| Formula | Case | Functional | Remark | Result |
|---|---|---|---|---|
| amorphous In-Zn oxide (In:Zn = 2:1) | In atom (neighbours O at 2.10, 2.13, 2.15, 2.17, 2.27 and 2.62 Å; nearest metal Zn at 2.76 Å), defect-free, quenched sample 1 | r2SCAN ΔSCF | not checked against measurements; a learned potential made the glass | In 3d chemical shift in binding energy, referenced to the average of all In sites in the defect-free film -0.06 eV |
| CH$_3$CH(CH$_3$)NCHCH$_3$ adsorbed on the Al-terminated θ-CuAl$_2$(001) surface | - | r2SCAN+rVV10//rev-vdW-DF2 | the same calculation in rev-vdW-DF2 missed its lab check on binding energies | harmonic Gibbs free energy of adsorption at 10 Pa and 200 °C -0.93 eV; harmonic Gibbs free energy of adsorption at 10 Pa and 300 °C -0.63 eV; harmonic Gibbs free energy of adsorption at 10 Pa and 400 °C -0.33 eV |